Computed values

DD-r2SCANH with spin-orbit coupling predicts that Ag2BeSiTe4 (space group I-4) has a theoretical Eg of 1.63 eV.
the study of a defect (r2SCAN+rVV10, against HSE06's band edges) gives an O vacancy defect in K2HfO3 (space group Immm) an E_f(defect) at EF = (EV + EC)/2 for the most favorable chemical potentials of -0.29 eV.